Simulation summary

Formula, Method, Remark, Result
NbP(001)/ScAl3C3(10-10) interface, r2SCAN+rVV10, -, minimum atom–atom distance between film and substrate 2.29 angstrom; interface dipole potential 0.271 eV
"Ge/Si1−xGex (x = 0.5625) heterojunction, (110) orientation, at the in-plane lattice constant of Ge", HSE06 + spin-orbit coupling, -, conduction-band offset (Si0.4375Ge0.5625 minus Ge) -0.103 eV; valence-band offset (Ge minus Si0.4375Ge0.5625) 0.282 eV; computed band gap E_g of Ge 0.716 eV; computed band gap E_g of Si0.4375Ge0.5625 0.894 eV
YB6(110)/orthorhombic BaTiO3(010) interface, r2SCAN+rVV10, this method failed a lab check: work of separation, ideal work of separation 2.00 J m-2
TaC(100)/ZrIr3(100) interface, r2SCAN+rVV10, -, ideal work of separation 3.82 J m-2; minimum atom–atom distance between film and substrate 2.21 angstrom; work function difference (TaC minus ZrIr3) -1.63 eV
KErTe2(0001) on a TiS2(0001) substrate, r2SCAN+rVV10 with HSE06 band edges, 4f levels left out, valence-band offset (KErTe2 minus TiS2) 0.565 eV; conduction-band offset (KErTe2 minus TiS2) 1.60 eV
Pd4S(100)/cubic GaN(110) interface, r2SCAN+rVV10, this method failed a lab check: work of separation, ideal work of separation 2.24 J m-2
Ir2Si/SiGe(110), r2SCAN with HSE06 band edges, -, n-SBH 0.818 eV; p-SBH 0.217 eV
hexagonal MoS2(0001) on a Rb2O(111) substrate, r2SCAN+rVV10 with HSE06 band edges, -, valence-band offset (MoS2 minus Rb2O) -0.413 eV; conduction-band offset (MoS2 minus Rb2O) -1.71 eV
LaTaO4(001) on a CaPtF6(01-12) substrate, r2SCAN+rVV10 with HSE06 band edges, -, valence-band offset (LaTaO4 minus CaPtF6) 1.47 eV; conduction-band offset (LaTaO4 minus CaPtF6) 1.83 eV
InP(110)/Si2CN4(100) interface, r2SCAN+rVV10, -, ideal work of separation 0.991 J m-2; minimum atom–atom distance between film and substrate 1.71 angstrom; interface dipole potential -0.921 eV
Cs2TeCl6(100)/Ca4Sb2O(001) interface, r2SCAN+rVV10, -, ideal work of separation 0.186 J m-2; minimum atom–atom distance between film and substrate 2.95 angstrom; interface dipole potential -1.06 eV
P42/nmc ZrO2(001) on Cmcm DyCl3(001), r2SCAN+rVV10, -, ideal work of separation 0.717 J m-2; minimum atom–atom distance between film and substrate 2.15 angstrom; interface dipole potential -0.560 eV
AgLaOS(001)/Ta3N5(001) interface, r2SCAN+rVV10, -, ideal work of separation 1.67 J m-2; minimum atom–atom distance between film and substrate 2.18 angstrom; interface dipole potential -0.802 eV
"InAs1−xPx (x = 0.0625)/In0.1875Ga0.8125As0.4375Sb0.5625 heterojunction, (001) orientation, at the in-plane lattice constant of InAs0.5P0.5", HSE06 + spin-orbit coupling, -, conduction-band offset (In0.1875Ga0.8125As0.4375Sb0.5625 minus InAs0.9375P0.0625) 0.480 eV; valence-band offset (InAs0.9375P0.0625 minus In0.1875Ga0.8125As0.4375Sb0.5625) -0.360 eV; computed band gap E_g of InAs0.9375P0.0625 0.375 eV; computed band gap E_g of In0.1875Ga0.8125As0.4375Sb0.5625 0.494 eV
a-ZrO2 with an Ir3Ru overlayer, r2SCAN with HSE06 band edges, a learned potential made the glass; doubtful, p-SBH 3.18 eV
LiOH(001) on a GaAs(100) substrate, r2SCAN+rVV10 with HSE06 band edges, -, valence-band offset (LiOH minus GaAs) -3.78 eV; conduction-band offset (LiOH minus GaAs) 1.10 eV